DFT results

GGA-PBEsol gives Cu at the coincidence interface of Ru(0001) with TiN(001) (one solute atom per 1.01 nm², matched at 16:11 surface cells, rotated by 4.3°, TiN strained by 3.1% and -0.2%) (remark: the same calculation in r2SCAN missed its lab check; an idealized interface, with no sites tried inside the TiN) a Δ(2γ_int) per solute atom in the Rice-Wang model, solute on the Ru fracture surface (negative = embrittling) of 0.43 eV.